Calculated properties

- cubic ordered Mg$_{0.75}$Cd$_{0.25}$Te in P$\bar{4}$3m, cubic, magnesium-site gallium (Ga$_{Mg}$), an ordered alloy, with the pure elements as reservoirs: HSE (remark: not checked against measurements) defect formation energy E^f for a mid-gap Fermi level 1.45 eV, defect charge state q (E$_{F}$ at midgap) 1 e, formation energy E$_{f}$ of the defect with charge +1 for a Fermi level at the top of the valence band 0.07 eV, formation energy E$_{f}$ of the defect with charge 0 for a Fermi level at the top of the valence band 2.21 eV, formation energy E$_{f}$ of the defect with charge -1 for a Fermi level at the top of the valence band 4.37 eV
- As vacancy near the pseudomorphic In$_{0.5}$Al$_{0.5}$As/In$_{0.5}$Ga$_{0.5}$As(001) interface, 3.7 Å into the In0.5Ga0.5As from interface 1, at a site bonded to 2 Ga + 2 In, Fermi level at the VBM of In0.5Ga0.5As, against grey As: r²SCAN (remark: one site in one model; the defect moves or rebonds away from this site; not converged with the cell's size; not checked against measurements) formation energy (q = -3) 4.93 eV
- gaseous Co(N(CH3)2)Cl: ωB97M-V//ωB97X-D3(BJ) GS spin multiplicity 4
- adsorbate-free Rh(111), surface Rh atom (bonded to H and 9 Rh, and to Si of the adsorbate; 0.1 Å above the adsorbate-free surface's top heavy atom; one of 2 alike) beside intact adsorbed SiH2, coverage 1.01 per nm²: RPBE ΔSCF on r²SCAN+rVV10 geometries (remark: its lab check passed, but had no case like this; partly dissociated, with a bond stretched by over 18%; at best metastable, as a reacted form is lower) Rh 3d5/2 BE (vs. E$_{F}$, one-point calibration to experiment) 307.24 eV, rhodium 3d5/2 core-electron binding energy shift (ΔCEBE) from the same level in the substrate 0.02 eV
- amorphous In-Ga oxide (In:Ga = 2:1), O atom (bonded to 3 In; 3.64 Å from the defect) at an O vacancy holding one H (charge +1; as H on metal; the missing O was bonded to 2 In and 1 Ga; nearest metals In at 1.9 Å, Ga at 2.0 Å, In at 2.5 Å, In at 3.4 Å and In at 3.4 Å): r²SCAN (remark: not checked against measurements; a learned potential made the glass; without the cell's charged background, about 0.2 eV higher per unit of positive charge; with the core hole its sign may differ) O 1s binding energy shift in the initial-state approximation, relative to the O mean in the pristine film -0.37 eV, defect-induced initial-state shift in the O 1s binding energy of the same atom -0.01 eV
- an O dangling bond (backed by one Si) near the interface of SiO2 on Si0.5Ge0.5(001) strained to Si, 5.3 Å into the amorphous SiO2 from interface 1, total charge 0, reaction: O-H + H′2 → O-H′ + HH′: r²SCAN+rVV10 (remark: one path at one site in one model; the reactants have a lower arrangement; the same calculation in HSE06 missed its lab check) energy barrier from the initial state to the transition state 2.74 eV
- β-Ga$_{2}$O$_{3}$, lithium–tin complex (Li$_{Ga}$–Sn$_{Ga}$), charge +1, spin 1, on the Ga site with 4 O at a mean 1.84 Å and the Ga site with 6 O at a mean 2.00 Å, about Cs symmetry, nucleus: Li with 4 O at 1.83 to 1.93 Å, part of the defect, 1.93 Å from the atom with the most spin: HSE p-orbital spin population in the atom's PAW sphere -0.002 electrons
- monoclinic (P21/c) HfO$_{2}$ with Al on 6.25% and Gd on 6.25% of cation sites and compensating vacancies on 3.12% of O sites, stress-free, one quasi-random Hf28Al2Gd2O62 cell: r²SCAN+rVV10 (remark: not checked against measurements) shortest edge length of the pseudo-cubic unit cell 5.103 Å, intermediate pseudocubic lattice parameter 5.143 Å, long-axis lattice parameter of the pseudocubic cell 5.329 Å
- W_Hf near the a-HfO$_{2}$/monolayer WSe$_{2}$ interface, 2.7 Å into the amorphous HfO2 from interface 1, at a site bonded to 7 O, Fermi level at the VBM of monolayer WSe2, against bcc W and hcp Hf: HSE06+D3(BJ) (remark: one site in one model; includes a wider rearrangement of the stack; not converged with the cell's size; a hybrid's energy for a metal is a doubtful reference; not checked against measurements) formation energy (q = -1) 8.87 eV
- the reaction ScCp2Cl* → ScCpCl* + (Cp)* on Al/Sc-terminated Al3Sc(111) precovered with 6.9 CH3 per nm², 2.03 nm² cell: rev-vdW-DF2 (remark: this method missed its lab check on clean surfaces' barriers; the barrier may be far too high, as the path may not begin at the reactant's lowest pose; DFT didn't follow the whole path) forward barrier E$_{a}$,fwd, referenced to the adsorbed reactant 1.78 eV, E$_{TS}$ relative to the gas-phase reactant 1.00 eV
- a single Co adatom on two layers of pseudomorphic Pt on Ru(0001): r²SCAN+rVV10 (remark: this method missed its lab check on metal adatoms; the adatom is metastable, as it's lower once it enters or rearranges the surface; the added element's arrangement is assumed) adatom adsorption energy, E$_{ads}$ = E(slab+atom) − E(slab) − E(atom) -4.069 eV
- 4H-SiC in P6$_{3}$mc, hexagonal, phosphorus–scandium complex (P$_{C}$–Sc$_{Si}$), 4H polytype, charge +1, spin 1/2, on the quasi-cubic site of C and the quasi-cubic site of Si, about Cs symmetry, nucleus: C with 3 Si at 1.86 to 1.91 Å and 1 Sc at 2.14 Å, with the most spin: r²SCAN on HSE06 geometries local spin population from Voronoi analysis 0.535 electrons
- reaction MoO2(acac)2* → MoO2(CH3C(O)CC(CH3)O)(acac)* + H* on Mo(110) precovered with 4.6 NH per nm², 1.75 nm² cell, acac: acetylacetonate: harmonic transition-state theory on rev-vdW-DF2 (remark: this method missed its lab check on clean surfaces' barriers; may be too fast, as any rise to the separated fragments isn't counted) log10(k$_{f}$/s⁻¹) at 200 °C 8.1, log10(k$_{f}$/s⁻¹) at 300 °C 9.0, log10(k$_{f}$/s⁻¹) at 400 °C 9.6, base-10 logarithm of the reaction probability per incident gas molecule at 300 °C, if not blocked by the layer 0.0
- amorphous InGaZnO4 (cooled at 3 K/ps), O atom (neighbours Ga at 1.81 Å (which has 4 O), Zn at 1.94 Å (5 O), Zn at 1.99 Å (3 O); 2.85 Å from the defect) at an O vacancy (charge 0; the missing O was bonded to 1 In, 1 Ga and 1 Zn; nearest metals In at 1.7 Å, Zn at 2.0 Å, Ga at 2.1 Å, Zn at 2.8 Å and Ga at 3.1 Å), 1 eV broadening, energy scale calibrated to ZnO's measured peak: LAK with a full core hole on r²SCAN geometries (remark: not checked against measurements; a learned potential made the glass; it may ionize in a larger cell) O K-edge absorption cross section at the 1st of 3 peaks 1.11 Mb, oxygen K-edge photoabsorption cross section at peak 2 of 3 0.57 Mb, σ$_{peak}$ (O K-edge XAS, peak 3 of 3) 0.45 Mb
- gaseous BCl(NMe3), name: chloro(trimethylamine)boron: binary-encounter-Bethe (BEB) theory on G0W0 levels//ωB97X-D3(BJ) (remark: not checked against measurements) electron energy at which the ionization cross section peaks 70 eV
- surface reaction SiHCl$_{2}$_ads → SiHCl_ads + Cl_ads on Ti$_{5}$Si$_{3}$(0001), Si/Ti termination: optB88-vdW//rev-vdW-DF2 (remark: not checked against measurements; the program warned about an electronic state) Δ$_{r}$E for separately adsorbed species -1.31 eV